When a WB2S4(01-13) slab [P3m1, No. 156] is calculated with r²SCAN+rVV10 (remark: may be polar), the γ_surf is 0.99 J/m².

When Sc2BS [R-3m] is calculated with r²SCAN, the enthalpy of formation is -1.20 eV per atom.

When LaGaAlN3 [Cc, No. 9] is calculated with r²SCAN, the enthalpy of formation is -1.24 eV per atom.

When Sc8N7 [P4332, No. 212] is calculated with r²SCAN, the mass per unit volume is 4.14 g/cm³, the energy above the lowest-energy combination of other phases is -8 meV/atom, the E_coh is 6.43 eV per atom and the total density of states (TDOS) at EF is 0.14 per eV per atom.